First-principles data

In0.875Al0.125As/In0.375Al0.625As on In0.875Al0.125P(110) | HSE06 + SOC | conduction-band offset (second layer minus the first layer) 0.635 eV | valence-band offset (first layer minus the second layer) 0.448 eV | calculated bandgap of the first layer 0.622 eV | calculated bandgap of the second layer 1.70 eV
ZrCoZn (Cmcm) | DFT (r2SCAN) | ΔH$_f$ -0.3 eV atom⁻¹
RuAl(110) (Pm-3m)/V(110) (Im-3m) | r2SCAN+rVV10 | ideal work of separation (W$_{sep}$) 6.20 J m⁻² | shortest nearest-neighbor distance across the interface 2.48 Å | work function difference (film minus the substrate) -0.158 eV
La$_{0.5}$Y$_{0.5}$ScO$_3$/SrZr$_{0.5}$Hf$_{0.5}$O$_3$ heterojunction, strained to La$_{0.5}$Y$_{0.5}$ScO$_3$ (001) | a dielectric-dependent hybrid + SOC (remark: this method failed a lab check: barrier for electrons) | conduction-band offset (second layer minus the first layer) -0.766 eV
Nb(110) (Im-3m)/BaMg$_2$Sb$_2$(0001) (P-3m1), fit 2 | r2SCAN+rVV10 | shortest nearest-neighbor distance across the interface 2.85 Å | interface dipole (ID) 1.54 eV
RuS$_2$(100) (Pa-3) deposited on ZrO$_2$(001) (P4$_2$/nmc) | r2SCAN+rVV10 with HSE06 band edges | valence-band offset (film minus the substrate) 2.39 eV | conduction-band offset (film minus the substrate) -1.56 eV
YNi$_2$(100) (Fd-3m)/GaN(10-10) (P6$_3$mc) | r2SCAN+rVV10 (remark: this method failed a lab check: work of separation) | ideal work of separation (W$_{sep}$) 2.89 J m⁻²
BeS(110) (F-43m) deposited on Ge(110) (Fd-3m) | r2SCAN+rVV10 with HSE06 band edges | valence-band offset (film minus the substrate) -2.54 eV | conduction-band offset (film minus the substrate) 0.871 eV
MgS/ZnSe on ZnSe(001) | HSE06 + SOC | conduction-band offset (second layer minus the first layer) -0.574 eV | valence-band offset (first layer minus the second layer) -1.64 eV | calculated bandgap of the first layer 4.54 eV | calculated bandgap of the second layer 2.32 eV
Rh(111) coating on LaAlO$_3$(10−10) (rhombohedral perovskite structure) | r2SCAN+rVV10 | equilibrium interface separation d$_{eq}$ 1.75 Å
CuBr(110) (F-43m)/Sr$_3$As$_4$(010) (Fdd2) | r2SCAN+rVV10 | ideal work of separation (W$_{sep}$) 0.742 J m⁻² | shortest nearest-neighbor distance across the interface 2.26 Å | interface dipole (ID) 1.21 eV
Bi$_2$MoO$_6$(110) (Pca2$_1$)/CaHI(001) (P4/nmm) | r2SCAN+rVV10 | ideal work of separation (W$_{sep}$) 0.259 J m⁻² | shortest nearest-neighbor distance across the interface 3.31 Å | interface dipole (ID) 0.0710 eV
Fm-3m Al(110) on R-3m RbSmO2(10-14), fit 3 | r2SCAN+rVV10 | shortest nearest-neighbor distance across the interface 1.81 Å | interface dipole (ID) 3.32 eV
HgCdTe$_2$(100) (P-4m2) [zincblende (110)] deposited on PbTiO$_3$(100) (P4mm) | r2SCAN+rVV10 with HSE06 band edges | valence-band offset (film minus the substrate) 1.45 eV | conduction-band offset (film minus the substrate) -0.972 eV
NbAs(101) (I4$_1$md)/NbB(010) (Cmcm) | r2SCAN+rVV10 | ideal work of separation (W$_{sep}$) 4.00 J m⁻² | shortest nearest-neighbor distance across the interface 2.27 Å | work function difference (film minus the substrate) 0.361 eV
P3121 Se(10-10) on Pnma BaI2(101) | r2SCAN+rVV10 with HSE06 band edges | valence-band offset (film minus the substrate) 0.446 eV | conduction-band offset (film minus the substrate) -1.88 eV
Ag(110) (Fm-3m)/Sr$_2$NI(10-14) (R-3m) | r2SCAN+rVV10 | shortest nearest-neighbor distance across the interface 2.33 Å | interface dipole (ID) 1.61 eV
Al(111) (Fm-3m)/BaCu$_2$O$_2$(100) (I4$_1$/amd) | r2SCAN+rVV10 | shortest nearest-neighbor distance across the interface 1.74 Å | interface dipole (ID) 0.974 eV
SiB$_3$(100) (Imma)/KCl(100) (Fm-3m) | r2SCAN+rVV10 | ideal work of separation (W$_{sep}$) 0.437 J m⁻² | shortest nearest-neighbor distance across the interface 1.94 Å | interface dipole (ID) 2.66 eV
Fm-3m CaS(100) on Cc Ga2Se3(010), fit 2 | r2SCAN+rVV10 | ideal work of separation (W$_{sep}$) 0.407 J m⁻² | shortest nearest-neighbor distance across the interface 2.37 Å | interface dipole (ID) -1.07 eV
P6/mmm VB2(10-11) on Pmn21 Cu2HgSiS4(010), fit 2 | r2SCAN+rVV10 (remark: this method failed a lab check: work of separation) | ideal work of separation (W$_{sep}$) 0.873 J m⁻²
PtSn$_2$(110) (Fm-3m) on a GaN(110) (F-43m) substrate | r2SCAN+rVV10 with HSE06 band edges (remark: this method failed a lab check: a barrier's change between two metals on one substrate) | n-type Schottky barrier 0.471 eV | p-type Schottky barrier 2.53 eV
Pnma CaTiO3(001) on F-43m ScPdSb(110) | r2SCAN+rVV10 with HSE06 band edges | valence-band offset (film minus the substrate) -3.99 eV | conduction-band offset (film minus the substrate) -0.465 eV
CdS0.375Se0.625/Hg0.0625Cd0.9375S on InP(001) | HSE06 + SOC | conduction-band offset (second layer minus the first layer) 0.00997 eV | valence-band offset (first layer minus the second layer) 0.401 eV | calculated bandgap of the first layer 1.55 eV | calculated bandgap of the second layer 1.96 eV
YGa$_2$(0001) (P6/mmm) on a Ba$_2$SnO$_4$(001) (I4/mmm) substrate, fit 2 | r2SCAN+rVV10 with HSE06 band edges (remark: this method failed a lab check: a barrier's change between two metals on one substrate) | n-type Schottky barrier 1.35 eV | p-type Schottky barrier 3.07 eV
PtIn$_2$(111) (Fm-3m)/Au(111) (Fm-3m) | r2SCAN+rVV10 | ideal work of separation (W$_{sep}$) 1.87 J m⁻² | shortest nearest-neighbor distance across the interface 2.61 Å | work function difference (film minus the substrate) -1.00 eV
4H-SiC–a-Nd$_{0.6}$Si$_{0.4}$O$_{1.7}$ interface | r2SCAN with hybrid band edges (remark: a learned potential made the glass; 4f levels left out) | valence band offset (VBO, barrier for holes from the semiconductor into the insulator) 1.94 eV
rock-salt LaO | DFT (r2SCAN) | magnetization M 0.0 μB per atom
Fm-3m SnTe(111) on R3m InGaZnO4(11-20) | r2SCAN+rVV10 | ideal work of separation (W$_{sep}$) 0.669 J m⁻² | shortest nearest-neighbor distance across the interface 2.12 Å | interface dipole (ID) -0.0460 eV
N3 Y2 Zr1 (10-1) surface (#12) | DFT (r2SCAN) | work function Φ 1.6 eV
PdHg(101) (P4/mmm) on a HfO$_2$(010) (Pbca) substrate | r2SCAN+rVV10 with HSE06 band edges (remark: this method failed a lab check: a barrier's change between two metals on one substrate) | n-type Schottky barrier 1.94 eV | p-type Schottky barrier 4.07 eV
Ti$_5$Al$_2$C$_3$(0001) (R-3m) on a TiO$_2$(112) (I4$_1$/amd) substrate | r2SCAN+rVV10 with HSE06 band edges (remark: this method failed a lab check: a barrier's change between two metals on one substrate) | n-type Schottky barrier 0.168 eV | p-type Schottky barrier 3.42 eV